Calculated properties

low-density a-InGaZnO4 (ρ = 4.75 g/cm³), Zn atom (bonded to 4 O; 3.81 Å from the defect) at interstitial H (charge +1; as a hydroxyl; nearest metals Zn at 2.3 Å, Zn at 2.4 Å, In at 2.6 Å, Zn at 2.7 Å and Ga at 2.9 Å) by LAK on r2SCAN geometries (remark: such values missed their lab check; a learned potential made the glass; the sign means little, as η is near 1) → ⁶⁷Zn NQCC (C_Q) 27.5 MHz
silanol-terminated SiO2 (α-cristobalite, (101) face) with 4.9 single ≡Si–OH sites per nm², surface O atom (bonded to H and Si, and to Al of the adsorbate; donating an H bond to O; 0.1 Å below the adsorbate-free surface's top heavy atom) beside the adsorbed product of the step O-SiMe3* + AlMe3 → O-AlMe2* + SiMe4 (earlier: SiMe3(NMe2) binds at O-H and loses NMe2 as HNMe2), adsorption density 0.61 nm⁻² by r2SCAN on r2SCAN+rVV10 geometries (remark: the product may have lower forms) → ground-state partial charge on O from Bader analysis -1.53 e, QTAIM charge of O in the presence of the core hole, including the hole's charge -0.93 e